{"compound": "Mg5In (100)", "space_group": "Amm2, orthorhombic", "system": "8.1 Å thick layer", "method": "TM", "remark": "doubtful: it includes the strain energy of another functional's geometry", "surface energy [J m-2]": 0.89}